DFT results

compound & space group & system & experiment & functional & result \\
\hline
CuI & P4/nmm & sheet, 1 layer & CuI (F-43m): ionisation energy 5.2 eV & PBEsol+D3(BJ) & valence band maximum below the vacuum level 4.74 eV \\
molybdenum mononitride & P63/mmc & - & - & GGA-PBE & DOS near EF (about ±0.4 eV) 0.403 states/eV per atom \\